Calculated properties

1. Pt₁₀MoTa₅ (space group #71): DFT (r2SCAN) enthalpy of formation -0.6 eV per atom
2. ordered In₀.₆₂₅Ga₀.₃₇₅P₀.₅As₀.₅ (space group #160), neutral missing P atom (VP) (site 2 of 4), 48-atom cell, from the pure elements: DFT (PBEsol) energy of formation 2.7 eV
3. GaNaAs (space group #12), neutral missing Ga atom (VGa), 36-atom cell, from the pure elements: r²SCAN+D3(BJ) (remark: doubtful: it includes the strain energy of another functional's geometry) energy of formation 2.0 eV
4. MoTaAs₄ (space group #8), Ta-site Zr (ZrTa), 1 in 6: BEEF-vdW D(E) averaged from about 0.4 eV below to about 0.4 eV above EF 0.428 states/eV per atom
5. Ba3Zr2TaO9 (space group P-3m1), Cl substituting for O (next to 2 Zr), 1 in 18: DFT (r2SCAN) ΔE_sub 4.4 eV
6. BiSb₃SeTe₅, 2D form: DFT (PBEsol) lattice parameter a 4.229 angstrom, b 7.322 angstrom, thickness t measured between outermost atomic centres 7.443 angstrom
7. In₃NiRh₂(101̄0) slab (space group #164), 11.6 Å film: DFT (PBEsol) E_surf 1.4 J m-2
8. ScYCSe(112̄0) slab (space group #186), 9.0 Å film: DFT (r2SCAN) E_surf 1.4 J m-2